DFT results

We ran r2SCAN meta-GGA on ScRuAs [Ima2, No. 46] and found that its mean Bader atomic volume of scandium is 10.3 Å^3, its mean Bader atomic volume of ruthenium is 18.6 Å^3 and its mean Bader atomic volume of arsenic is 19.4 Å^3.
We ran r2SCAN meta-GGA on TaV5C4 [C2/m] and found that its mean Bader atomic volume of tantalum is 10.0 Å^3, its mean Bader atomic volume of vanadium is 10.8 Å^3 and its mean Bader atomic volume of carbon is 11.0 Å^3.
We ran r2SCAN+rVV10 on C18H13FO2 [P2_1, No. 4] and found that its mean Bader atomic volume of carbon is 10.4 Å^3, its mean Bader atomic volume of hydrogen is 6.0 Å^3, its mean Bader atomic volume of oxygen is 16.2 Å^3 and its mean Bader atomic volume of fluorine is 16.8 Å^3.
When K4Tl2S5 [P-1, No. 2] is calculated with r2SCAN+rVV10, the mean Bader atomic volume of potassium is 22.4 Å^3, the mean Bader atomic volume of thallium is 24.0 Å^3 and the mean Bader atomic volume of sulfur is 36.9 Å^3.
When Ti2CoIr2AgAl2 [P-4m2, No. 115] is calculated with r2SCAN meta-GGA, the mean Bader atomic volume of titanium is 9.2 Å^3, the mean Bader atomic volume of cobalt is 14.5 Å^3, the mean Bader atomic volume of iridium is 26.0 Å^3, the mean Bader atomic volume of silver is 17.6 Å^3 and the mean Bader atomic volume of aluminum is 6.2 Å^3.
When CsNa3Pa4O12 [Im-3] is calculated with r2SCAN meta-GGA, the mean Bader atomic volume of cesium is 25.7 Å^3, the mean Bader atomic volume of sodium is 9.2 Å^3, the mean Bader atomic volume of protactinium is 15.8 Å^3 and the mean Bader atomic volume of oxygen is 15.8 Å^3.
When NaYSn2Br8 [P2/m, No. 10] is calculated with r2SCAN+rVV10, the mean Bader atomic volume of sodium is 9.7 Å^3, the mean Bader atomic volume of yttrium is 14.9 Å^3, the mean Bader atomic volume of tin is 23.6 Å^3 and the mean Bader atomic volume of bromine is 40.1 Å^3.
We ran r2SCAN meta-GGA on Sc2ZrNi3 [Cmmm] and found that its mean Bader atomic volume of scandium is 11.0 Å^3, its mean Bader atomic volume of zirconium is 14.1 Å^3 and its mean Bader atomic volume of nickel is 19.8 Å^3.